Computed values

Calculations on Ni6O5 (P4/mmm) with DFT (r2SCAN) yield a formation energy from the elements of -1.0 eV/atom.
With DFT (r2SCAN), we obtain for O₈Rb₃W₂ (#2) a compression modulus of 30 GPa.
With DFT (r2SCAN), we obtain for Rb₂S₈Sn₂Zn₃ (#5) a volumetric mass density of 3.94 g/cm³, an energy relative to competing phases of 51 meV per atom and a crystal binding energy relative to isolated atoms of 3.30 eV/atom.
With DFT (r2SCAN), we obtain for Cd₃O₂S (#9) a volumetric mass density of 5.91 g/cm³, an energy relative to competing phases of 88 meV per atom and a crystal binding energy relative to isolated atoms of 2.99 eV/atom.
With the study of adsorption in BEEF-vdW (on RPBE's structures), we obtain for the (010) face of AuIr₃Sn₄ (#31) (slab: large) a BEEF-vdW ensemble spread of the H* binding energy of 0.09 eV, a BEEF-vdW ensemble spread of the S* binding energy of 0.11 eV and a BEEF-vdW ensemble standard deviation of E_ads(H) − E_ads(S) of 0.14 eV.
Calculations on F₈S (#12) with r²SCAN+rVV10 yield a total magnetic moment per atom of 0.0 μ_B/atom.
Calculations on KNaNbO₆Sb (#146) with DFT (r2SCAN) yield an average volume per atom of 12 Å³ per atom.
With DFT (r2SCAN), we obtain for Pd2GeSb (P21/m) a total magnetic moment per atom of 0.0 μ_B/atom.
With DFT (r2SCAN), we obtain for Cu₂Ge₃La₂ (#63) a modulus of rigidity of 28 GPa and a modulus of elasticity in tension of 75 GPa.
With DFT (r2SCAN), we obtain for AlN₂Ta (#194) a volumetric mass density of 10.40 g/cm³, an energy relative to competing phases of 114 meV per atom and a crystal binding energy relative to isolated atoms of 6.66 eV/atom.
With r²SCAN+rVV10, we obtain for TlZr2Se4 (Cmcm) a weighted surface energy of the Wulff shape of 0.55 J m⁻², a Wulff area ratio A_{hkl}/A_total for the dominant form of 23 %, a degree of flatness of the equilibrium particle shape of 1.08, an elongation of the Wulff shape of 1.1, a sphericity (Wulff construction) of 0.93 and a formation energy of a 5 nm nanoparticle of -1.185 eV/atom.
Calculations on BiO₇Y₃ (#62) with DFT (r2SCAN) yield a formation energy of a surface O vacancy of 0.51 eV.